{"formula": "single gas-phase pair of neutral Te and Hg atoms", "case": "best candidate found for the electronic ground state", "xc": "scalar-relativistic r²SCAN", "energy of the highest occupied orbital at an internuclear distance of 1.5 Å [eV]": -6.10, "energy of the highest occupied orbital at an internuclear distance of 1.6 Å [eV]": -5.97, "energy of the highest occupied orbital at an internuclear distance of 1.8 Å [eV]": -5.79, "energy of the highest occupied orbital at an internuclear distance of 2 Å [eV]": -5.65, "energy of the highest occupied orbital at an internuclear distance of 2.2 Å [eV]": -5.51, "energy of the highest occupied orbital at an internuclear distance of 2.4 Å [eV]": -5.39}
{"formula": "single gas-phase pair of neutral S and Tl atoms", "case": "best candidate found for the electronic ground state", "xc": "scalar-relativistic r²SCAN", "energy of the highest occupied orbital at an internuclear distance of 0.3 Å [eV]": -2.35, "energy of the highest occupied orbital at an internuclear distance of 0.35 Å [eV]": -2.30, "energy of the highest occupied orbital at an internuclear distance of 0.4 Å [eV]": -2.07, "energy of the highest occupied orbital at an internuclear distance of 0.45 Å [eV]": -2.88, "energy of the highest occupied orbital at an internuclear distance of 0.5 Å [eV]": -2.62, "energy of the highest occupied orbital at an internuclear distance of 0.6 Å [eV]": -2.42}
{"formula": "single gas-phase pair of neutral B and Mn atoms", "case": "best candidate found for the electronic ground state", "xc": "scalar-relativistic r²SCAN", "energy of the highest occupied orbital at an internuclear distance of 0.8 Å [eV]": -3.45, "energy of the highest occupied orbital at an internuclear distance of 0.9 Å [eV]": -3.47, "energy of the highest occupied orbital at an internuclear distance of 1 Å [eV]": -3.77, "energy of the highest occupied orbital at an internuclear distance of 1.1 Å [eV]": -4.14, "energy of the highest occupied orbital at an internuclear distance of 1.2 Å [eV]": -4.29, "energy of the highest occupied orbital at an internuclear distance of 1.3 Å [eV]": -4.33}
{"formula": "an isolated pair of neutral Ar and V atoms", "case": "lowest electronic state found", "xc": "scalar-relativistic r²SCAN", "energy of the highest occupied orbital at an internuclear distance of 1.8 Å [eV]": -2.60, "energy of the highest occupied orbital at an internuclear distance of 2 Å [eV]": -2.54, "energy of the highest occupied orbital at an internuclear distance of 2.2 Å [eV]": -2.56, "energy of the highest occupied orbital at an internuclear distance of 2.4 Å [eV]": -2.61, "energy of the highest occupied orbital at an internuclear distance of 2.6 Å [eV]": -2.66, "energy of the highest occupied orbital at an internuclear distance of 2.8 Å [eV]": -2.70}
{"formula": "an isolated pair of neutral Rh and Ir atoms", "case": "lowest electronic state found", "xc": "scalar-relativistic r²SCAN", "energy of the highest occupied orbital at an internuclear distance of 0.9 Å [eV]": -4.57, "energy of the highest occupied orbital at an internuclear distance of 1 Å [eV]": -4.42, "energy of the highest occupied orbital at an internuclear distance of 1.1 Å [eV]": -4.36, "energy of the highest occupied orbital at an internuclear distance of 1.2 Å [eV]": -4.08, "energy of the highest occupied orbital at an internuclear distance of 1.3 Å [eV]": -4.02, "energy of the highest occupied orbital at an internuclear distance of 1.4 Å [eV]": -4.05}
{"formula": "single gas-phase pair of neutral P and Pd atoms", "case": "best candidate found for the electronic ground state", "xc": "scalar-relativistic r²SCAN", "energy of the highest occupied orbital at an internuclear distance of 1.2 Å [eV]": -5.13, "energy of the highest occupied orbital at an internuclear distance of 1.3 Å [eV]": -4.99, "energy of the highest occupied orbital at an internuclear distance of 1.4 Å [eV]": -4.92, "energy of the highest occupied orbital at an internuclear distance of 1.5 Å [eV]": -4.91, "energy of the highest occupied orbital at an internuclear distance of 1.6 Å [eV]": -4.93, "energy of the highest occupied orbital at an internuclear distance of 1.8 Å [eV]": -5.01}
{"formula": "single gas-phase pair of neutral Si and Ta atoms", "case": "best candidate found for the electronic ground state", "xc": "scalar-relativistic r²SCAN", "energy of the highest occupied orbital at an internuclear distance of 2 Å [eV]": -5.14, "energy of the highest occupied orbital at an internuclear distance of 2.2 Å [eV]": -4.82}
{"formula": "an isolated pair of neutral Si and Sc atoms", "case": "lowest electronic state found", "xc": "scalar-relativistic r²SCAN", "energy of the highest occupied orbital at an internuclear distance of 0.15 Å [eV]": -5.19, "energy of the highest occupied orbital at an internuclear distance of 0.2 Å [eV]": -4.75, "energy of the highest occupied orbital at an internuclear distance of 0.25 Å [eV]": -4.41, "energy of the highest occupied orbital at an internuclear distance of 0.3 Å [eV]": -3.82, "energy of the highest occupied orbital at an internuclear distance of 0.35 Å [eV]": -1.95, "energy of the highest occupied orbital at an internuclear distance of 0.4 Å [eV]": -2.12}